cubic MoC (Fm-3m, cubic) (under 3 GPa pressure) was studied in LDA (VWN), where its DOS within ~0.2 eV of EF equals 0.611 states/eV per atom and its mean carrier speed at the Fermi energy equals 6.080 10⁵ m/s. Within LDA, In₄S₅Se (C2, monoclinic) (+0.5% uniaxial strain parallel to [100]) is found to have a lattice parameter a of 11.46 angstrom, a cell parameter along the b axis of 6.543 angstrom, a c-axis length of 7.047 angstrom, a density of 5.279 g/cm³, a mean nearest-neighbour distance of 2.542 angstrom and a minimum first-shell coordination distance d_min of In of 2.524 angstrom. Within r2SCAN, a sheet of CaH2O2 (-1.5% biaxial strain in its plane) is found to have an E_vac − E_VBM of 5.2 eV. Ba3Pb2 (P43212) was studied in PBEsol (remark: doubtful: it includes the strain energy of another functional's geometry), where its formation energy from the elements equals -0.6 eV per atom. RhNiAl2 (P4/mmm) was studied in PBEsol, where its mean atomic volume equals 12 A^3/atom. A sheet of SnSe₂ (keeping the SnS₂ lattice) was studied in PBE, where its mean nearest-neighbour distance equals 2.699 angstrom, its thickness between the outermost atoms equals 3.301 angstrom and its ⟨d⟩ from the Se site to its 3 NNs equals 2.699 angstrom. Within optB88-vdW, CuBiO2 (P4mm) is found to have a formation energy from the elements of -0.9 eV per atom. In the lab, unstrained PdSeS (PdS2 type) shows a band gap of 0.65 eV. Within PBE, PdSeS (Pca21) (+2% biaxial strain in the (001) plane, other dimensions held) is found to have a calculated VBM–CBM gap of 0.0 eV.